First-principles data

Crystal & Space group & Method & Calculated band gap E$_{g}$ [eV] \\
\hline
Be$_{3}$MgS$_{3}$Se & P3m1, no. 156 & DFT-PBEsol & 2.95 \\